Formula, Space group, Theory, Remark, Second-order elastic constant C11 [GPa], Second-order elastic constant C12 [GPa], Second-order elastic constant C13 [GPa], Second-order elastic constant C33 [GPa], Second-order elastic constant C44 [GPa]
Au2CoNi3Si6, "P4mm, #99", MACE-MPA-0 (machine-learned potential), doubtful: it relaxed to a cell whose proportions differ from the given one's by over 8%, 165.1, 140.6, 128.0, 147.4, -77.36